{"formula": "Te₃S", "sg": "P3₁21", "case": "temperature: 300, carriers: electrons, doping: 19", "xc": "phonons at Γ and the response to a field (r2SCAN+rVV10)", "low-frequency dielectric constant used as input to AMSET": 23.7, "polar phonon effective energy ħω_eff [meV]": 13}
{"formula": "Mg₆SiO₈", "sg": "Fm3̄m", "xc": "hybrid DFT (HSE06)", "calculated E_g [eV]": 6.85}
{"formula": "Ti₅SnTe₂(112) slab", "sg": "I4/mcm", "xc": "r2SCAN+rVV10", "work function [eV]": 3.67}
{"formula": "InSnBi", "sg": "I4₁md", "xc": "r2SCAN+rVV10", "incompressibility [GPa]": 52}
{"formula": "spinel LiNi₂O₄", "xc": "DFT (r2SCAN)", "mass density [g cm⁻³]": 4.87, "energy relative to competing phases [meV atom⁻¹]": 20, "cohesive energy (E_coh) [eV per atom]": 4.50, "D(E_F) [per eV per atom]": 0.47}
{"formula": "AcCdPO", "sg": "R3̄m", "xc": "DFT (r2SCAN)", "ΔH_f [eV per atom]": -1.90}
{"formula": "YbYHf2Si8C3N11", "sg": "P1", "xc": "DFT (r2SCAN)", "ΔH_f [eV per atom]": -1.26}
{"formula": "Hg₃S₂O₇", "sg": "P1", "xc": "r2SCAN+D4", "net magnetic moment μ [μB/atom]": 0.00}